Simulation summary

With revTPSS, we obtain for Ni on the Co site in tetragonal Ti₃CoZn₂ (P4/mmm) (site fraction 1/4) (remark: doubtful: it includes the strain energy of another functional's geometry) a substitutional energy of 0.03 eV.
Calculations on Ta on the Sc site in rock salt scandium monoselenide (Fm3̄m) (site fraction 1/16) with rev-vdW-DF2 yield a density of states within about 0.4 eV of the Fermi energy of 0.628 states/eV per atom.
Calculations on the (112̄0) facet of hexagonal YbCuSb (P6₃mc) (8.9-Å-thick slab) with r2SCAN meta-GGA (remark: 4f levels left out) yield a calculated Eg of 0.37 eV.
Calculations on the (10-10) surface of IrAl6Si2 (P-62m) (17.3 Å film) with HSE06 hybrid DFT yield a calculated Eg of 0.00 eV.
Calculations on Sb on the Si site in trigonal ordered Ba₀.₅Ca₀.₅CuSi (P3̄m1) (site fraction 1/8) with MS-B86bl (remark: doubtful: it includes the strain energy of another functional's geometry) yield a substitutional energy of -1.14 eV.
Calculations on monoclinic Fe₃Ni₈ (C2/m) with HSE12s (remark: doubtful: the run may have ended in a false, metastable or unconverged electronic or spin state) yield a net magnetic moment μ of 1.51 Bohr magnetons per atom.
Calculations on Ti substituting for Ta (next to 6 Al and 6 Ta) in Ta2Al (I41/amd) (1 in 16) with TM (remark: doubtful: it includes the strain energy of another functional's geometry) yield a substitutional energy of -0.33 eV.
Calculations on the (101̄0) facet of hexagonal Y₃Rh₂NiIn₃ (P6̄2m) (12.8-Å-thick slab) with DFT-LDA (remark: doubtful: it includes the strain energy of another functional's geometry) yield an E_surf of 1.67 J/m².